RaAgSF (No. 129)
functional: TASK
conduction-band effective mass: 0.42 mₑ

Cu2NbVO6 (R3), -4.5% uniaxial strain along [0001]
functional: mBJ
remark: doubtful
conduction-band effective mass: 2.55 mₑ

cadmium manganite (CdMn₂O₄) (No. 74)
functional: r2SCAN+rVV10
remark: doubtful
conduction-band effective mass: 0.68 mₑ

magnesium tetraboride (MgB₄) (No. 62), +1.2% biaxial strain in the (001) plane
functional: hybrid DFT (HSE06)
conduction-band effective mass: 0.44 mₑ

Sn₆H₁₆O₄P₂ (No. 2), +1.5% biaxial strain in the (100) plane
functional: optB88-vdW
conduction-band effective mass: 0.57 mₑ

CaHOBr (No. 186)
functional: DFT (PBEsol)
conduction-band effective mass: 0.34 mₑ

intermetallic CsSrBi (No. 129), at 1 GPa
functional: hybrid DFT (HSE06)
conduction-band effective mass: 0.18 mₑ

monoclinic fergusonite lutetium orthoniobate
functional: DFT (r2SCAN)
conduction-band effective mass: 1.79 mₑ

RbHg2ScTe4 (I222), +2.25% shear strain between [010] and [100]
functional: hybrid DFT (HSE06)
conduction-band effective mass: 0.52 mₑ

Cs₃Rb₂CuSbP (No. 160)
functional: HLE17
conduction-band effective mass: 0.26 mₑ

radium palladium chloride (RaPdCl₆) (No. 166)
functional: r2SCAN+rVV10
remark: doubtful
conduction-band effective mass: 0.55 mₑ

Ba2MgN6Si6O6 (R-3)
functional: DFT (PBEsol)
conduction-band effective mass: 0.53 mₑ

strontium calcium titanium oxide (SrCaTi₄O₁₀) (No. 1), -1% biaxial strain in the (100) plane
functional: WC
conduction-band effective mass: 1.20 mₑ

PbSi₄O₉ (No. 5)
functional: DFT (r2SCAN)
remark: doubtful
conduction-band effective mass: 1.34 mₑ

corundum-type Mg₄Ta₂O₉ (No. 165), +2% biaxial strain in the (11-20) plane
functional: DFT (r2SCAN)
conduction-band effective mass: 1.44 mₑ

gallium selenide (GaSe₂) (No. 1), +2.4% uniaxial strain along [100], other dimensions held
functional: DFT (PBEsol)
conduction-band effective mass: 0.16 mₑ

TlI-type stannous sulfide
functional: DFT (r2SCAN)
conduction-band effective mass: 0.24 mₑ
experiment: SnS (Pnma): electron mass 0.45 m_e (density-of-states, approximate)

C18H14O2Se2 (P-1)
functional: rVV10
remark: doubtful
conduction-band effective mass: 1.11 mₑ

Zn₂AlNS₂ (No. 36)
functional: hybrid DFT (HSE06)
conduction-band effective mass: 0.23 mₑ

Cs₂HI (No. 127), +1% biaxial strain in the (001) plane, other dimensions held
functional: MS2
conduction-band effective mass: 0.71 mₑ

carbonyl sulphide (COS) (No. 160)
functional: TASK
remark: doubtful
conduction-band effective mass: 3.10 mₑ

CdAl4Sb4Se (R3m)
functional: mBEEF
conduction-band effective mass: 0.15 mₑ

AgGaS2 (P3m1), -1.5% uniaxial strain along [11-20]
functional: DFT (LDA)
remark: doubtful: the cells may differ in a second way, such as a distortion that only some of them made, so their differences needn't come from the stated change
conduction-band effective mass: 0.28 mₑ

Ga₂SiSe (No. 122)
functional: PBEsol+D3
remark: doubtful
conduction-band effective mass: 0.07 mₑ